Computed values

PBEsol on r2SCAN geometries run on divanadium nitride in No. 162, Ge dissolved, rich limits set by the pure elements or spontaneous vacancies, ignoring other compounds (remark: the same calculation in r2SCAN missed its lab check; this route is in doubt) finished: equilibrium Ea for V-vacancy-assisted diffusion from the ground-state site, V-rich = 5.49 eV, equilibrium activation energy for diffusion by the V vacancy mechanism, relative to its most stable site (N-rich limit) = 3.68 eV